DFT results

r2SCAN+U run on Co0.75Ni0.25Ta2O6 (P42/mnm, No. 136), random solid solution finished: V/N = 11.4 Å³ per atom
r2SCAN+rVV10 run on Mg0.636Cd0.364Se (P63mc, No. 186), random solid solution finished: V/N = 26.9 Å³ per atom